compound	case	method	remark	result
methyl-terminated amorphous SiO₂ with residual OH (2.8 Si-CH₃ and 1.4 OH per nm²), a model of SiOCH	reaction O-H* + Hf(NEtMe)4 → O-Hf(NEtMe)3* + HNEtMe (Hf(NEtMe)4 = tetrakis(ethylmethylamido)hafnium), slab cell with a surface area of 1.45 nm²	HSE06-D3(BJ)//r2SCAN+rVV10	not checked against measurements; one patch of a glass that a learned potential made; the slab may have a lower form	reaction energy (from the separated reactants to the adsorbed products) -2.59 eV; reaction energy (from the separated reactants to the separated products) -1.59 eV; reaction energy (from the separated reactants to the separated products, with the surface annealed) -1.78 eV; desorption energy of the gaseous product 1.00 eV
reaction hfac* + O* → CF3C(O)CC(CF3)O* + OH* on Ir(211)	hfac: hexafluoroacetylacetonate	RPBE//rev-vdW-DF2	not checked against measurements	reaction energy (each species adsorbed separately) -0.12 eV
the reaction CCO* → C2* + O* on Pt(111)	-	rev-vdW-DF2	not checked against measurements	reaction energy (each species adsorbed separately) 2.33 eV
clean Ru(0001) surface	reaction C4H10O3P* + H2O → BuPO3H2 + OH* at a full inhibitor layer of butylphosphonic acid (bound by BuPO3H2 → PC4H10O3* + ½ H2; 5.7 per nm²), slab cell with a surface area of 1.57 nm²	r2SCAN+rVV10	this method missed its lab check on layers' densities and losses; other bonds change too	reaction energy (from the separated reactants to the adsorbed products) 0.77 eV; reaction energy (from the separated reactants to the separated products) 1.50 eV; desorption energy of the gaseous product 0.73 eV
I atom transfer from adsorbed SiH₃I to the Si-terminated CoSi₂(111) surface, leaving SiH₃*	-	r2SCAN+rVV10//rev-vdW-DF2	not checked against measurements	reaction energy (each species adsorbed separately) -1.48 eV
dissociation Al(C₂H₅)₂(acac)* → Al(C₂H₅)₂* + acac* on the Al/Sc-terminated Al₃Sc(111) surface	acac: acetylacetonate	r2SCAN+rVV10//rev-vdW-DF2	this method puts whole depositions too far uphill	reaction energy (each species adsorbed separately) -0.10 eV
bare Mo(110)	reaction Hf(OiPr)4 → C12H27HfO4* + H* (by C-H scission; Hf(OiPr)4 = tetraisopropoxohafnium), 1.54 nm² cell	r2SCAN+rVV10	not checked against measurements	reaction energy (from the separated reactants to the adsorbed products) -4.39 eV
elementary step SiBr₂* → SiBr* + Br* on the Si-terminated (210) surface of TiSi (cell with b < c < a)	-	r2SCAN+rVV10//rev-vdW-DF2	not checked against measurements	reaction energy (each species adsorbed separately) 0.05 eV
bond scission of adsorbed SiHCl₂ that gives SiCl₂* and H* on tungsten (110)	-	r2SCAN+rVV10//rev-vdW-DF2	not checked against measurements	reaction energy (each species adsorbed separately) -0.24 eV
reaction Rh(CH3C(O)CHC(CH2)O)(acac)2* → Rh(acac)2* + CH3C(O)CHC(CH2)O* on Rh(111) precovered with 15.9 Si per nm²	1.57 nm² cell, acac: acetylacetonate	r2SCAN+rVV10//rev-vdW-DF2	this method puts whole depositions too far uphill; the slab's lower magnetic state isn't used	reaction energy (each species adsorbed separately) -2.60 eV
Si(100)-(2×1) surface with every surface dimer terminated by one H per atom	etch step H(g) → H (on the site's own Si), with the surface's Ge-Si parted (the first reaction of H• near the Si-Ge dimer bond of (*Ge)2(*GeH)SiH; Ge in place of three of the site's Si neighbours), A = 1.18 nm² per surface cell	HSE06-D3(BJ)//r2SCAN+rVV10 with a CCSD(T) cluster correction	not checked against measurements	reaction energy (from the separated reactants to the product) -1.06 eV
dissociation of adsorbed Ta(CH₃O)₂ into adsorbed Ta(CH₃O) and CH₃O on the Si-terminated TaSi₂(101̄2) surface	-	rev-vdW-DF2	this method puts whole depositions too far uphill	reaction energy (each species adsorbed separately) -0.15 eV
a-SiC:H with 42 at.% H (modeled as Si₄₀C₄₄H₆₀)	reaction Si-Si + HF → Si-F + H-Si of one molecule with one Si-Si bond, lowest value found among bonds of this type	r2SCAN on r2SCAN+rVV10 geometries	the same calculation in r2SCAN+rVV10 missed its lab check on reaction energies; the glass is a bond-switching model	reaction energy (from the free gas and the empty glass, negative if favourable) -2.04 eV
native oxide of molybdenum, modeled as amorphous MoO₃ with 4.1 OH per nm²	reaction O-[C3H9Si]* + MoO2Cl2 → O-MoOCl2(O[C3H9Si])* at a full inhibitor layer of (dimethylamino)trimethylsilane (bound by SiMe3(NMe2) + H* → SiC3H9* + C2H7N; 2.7 per nm²), less one molecule per cell,, slab cell with a surface area of 1.46 nm²	r2SCAN+rVV10	not checked against measurements; one patch of a glass that a learned potential made	reaction energy (from the separated reactants to the adsorbed products) -0.11 eV
CH₂NH₂* → CHNH₂* + H* on Ni/Si-terminated NiSi(111)	-	RPBE//rev-vdW-DF2	not checked against measurements	reaction energy (each species adsorbed separately) -0.04 eV
reaction MoF5* + Si* → MoF4* + SiF* on Si-terminated hexagonal MoSi2(10-11)	-	r2SCAN+rVV10//rev-vdW-DF2	this method puts whole depositions too far uphill; the surface itself rearranges	reaction energy (each species adsorbed separately) -0.42 eV
hydroxylated m-ZrO₂(1̄11) with 4.5 × 10¹⁴ bridging OH/cm²	reaction O-H* + Hf(OtBu)4 → O-Hf(OtBu)3* + tBuOH (Hf(OtBu)4 = tetrakis(tert-butoxo)hafnium), slab cell with a surface area of 1.33 nm²	r2SCAN+rVV10	not checked against measurements	reaction energy (from the separated reactants to the adsorbed products) -2.15 eV; reaction energy (from the separated reactants to the separated products) -1.58 eV; reaction energy (from the separated reactants to the separated products, with the surface annealed) -1.80 eV; desorption energy of the gaseous product 0.57 eV
reaction Al(N(CH3)2)3* → Al(N(CH3)2)2* + N(CH3)2* on Al-terminated Al3Ta(110)	-	RPBE//rev-vdW-DF2	this method puts whole depositions too far uphill	reaction energy (each species adsorbed separately) -0.27 eV
amorphous Al2O3 with 7.2 OH per nm²	reaction O-H* + acetone → O-(acetone·H)*, 1.11 nm² cell	ωB97M-V//r2SCAN+rVV10	not checked against measurements; includes a surface proton's move; one patch of a glass that a learned potential made; the slab has a lower form	reaction energy (from the separated reactants to the adsorbed products) 0.06 eV
the reaction Al(C2H5)3Cl* → Al(C2H5)2Cl* + C2H5* on Al/Ir-terminated IrAl(110)	-	r2SCAN+rVV10//rev-vdW-DF2	this method puts whole depositions too far uphill; a bond is so stretched that an adsorbate may be little more than its pieces	reaction energy (each species adsorbed separately) -0.82 eV
bond scission of adsorbed AlHCl₂ that gives AlCl₂* and H* on nickel (111)	-	r2SCAN+rVV10//rev-vdW-DF2	this method puts whole depositions too far uphill	reaction energy (each species adsorbed separately) -0.70 eV
the reaction NbH3Cp2* + H* → NbH3(Cp)* + CpH* on Si-terminated NbSi2(10-12)	-	rev-vdW-DF2	this method puts whole depositions too far uphill; the surface itself rearranges	reaction energy (each species adsorbed separately) -1.46 eV
reaction chain-C6* → CCCCC* + C* on Al-terminated θ-CuAl2(001)	chain-C6: a chain of bare carbon atoms	rev-vdW-DF2	not checked against measurements; the surface itself rearranges	reaction energy (each species adsorbed separately) -0.01 eV
cleavage of adsorbed SiBr₂Cl₂ into adsorbed SiBrCl₂ and one Br adatom on the Si-terminated (021) face of TiSi₂ in the C49 structure (lattice constants ordered a < c < b)	-	rev-vdW-DF2	not checked against measurements	reaction energy (each species adsorbed separately) -1.36 eV